* AcI$_3$ (space group P6$_3$/m, no. 176), temperature: 200: Boltzmann equation in PET-OMat (on a structure that the potential relaxed and DFT didn't) mean phonon thermal conductivity κ$_{ph}$ at 200 K from the Peierls-Boltzmann equation with a learned interatomic potential 1.00 W/m-K, phonon thermal conductivity in the direction of highest conductivity at 200 K from Boltzmann transport calculations with an ML potential 1.50 W/m-K, MLIP-BTE phonon thermal conductivity at 200 K, minimised over all directions 0.70 W/m-K, highest-to-lowest directional ratio of lattice thermal conductivity κ$_l$ at 200 K obtained by solving the BTE with a machine learning potential (MLP) 2.13, direction-averaged LTC in the isotopically pure limit at 200 K (MLP-based phonon BTE) 1.00 W/m-K, average phonon linewidth-to-frequency ratio at 200 K from the Boltzmann transport equation with a machine-learned interatomic potential 2.2 %